{"formula": "w-AlN(0001) capacitor with RuO2-terminated SrRuO3(001) electrodes under short-circuit boundary conditions", "case": "8 cation planes thick, cubic perovskite SrRuO3 strained to fit the film, single domain, at the interface that the polarization points away from", "xc": "r²SCAN+rVV10", "remark": "not checked against measurements; an electrode reconstructed; an interface reacted", "areal density of N-N bonds [per nm²]": 1.3, "shortest length of N-N bonds [Å]": 1.39, "mean length of N-N bonds [Å]": 1.39}